DFT results

HISS predicts that the (11-20) surface of TiNbMo4Ru2 [R-3m] (11.0 Å film) has a computed E_gap of 0.00 eV.

r2SCAN meta-GGA gives tetragonal VWO₅ [P4/n, #85] a me* of 1.16 m_e.

r²SCAN+SOC gives hexagonal TiMo₂TaS₈ [P6̄m2, #187] a N(E) within ~0.4 eV of EF of 0.287 states/eV per atom.

GGA-PBEsol gives the (100) surface of YFeSi [P4/nmm] (6.0 Å film) a nearest-neighbor distance averaged over all atoms of 2.421 angstrom, a film thickness measured between the outermost atomic centers of 4.184 angstrom and a minimum atomic pair distance r_min of 2.250 angstrom.